{"formula": "Ag2Au3", "sg": "I4/mmm, No. 139", "xc": "DFT-r2SCAN", "phonon-limited resistivity at 300 K [μΩ cm]": 3.1}
{"formula": "NaAlF4", "sg": "Cmcm, No. 63", "xc": "DFT-r2SCAN", "nearest neighbours (Al–F) [Å]": 1.78, "nearest neighbours (Na–F) [Å]": 2.31}